aqueous [Ru(NH2OH)3(H2O)3]³⁺, octahedral, doublet, ligand bound by 2 O on N and 1 amine N, protonated at O on N and amine N ×2; ligand, in any protonation state: hydroxylamine by ωB97M-V/SMD//B3LYP-D4 with no outer waters → lowest Wiberg bond order from Ru to the ligand's O on N 0.58, highest Wiberg bond order from Ru to the ligand's O on N 0.62, Wiberg bond index (WBI) for Ru–N(amine) 0.46, lowest Ru–O(H2O) WBI 0.27, max Wiberg BO for Ru–aqua bonds 0.31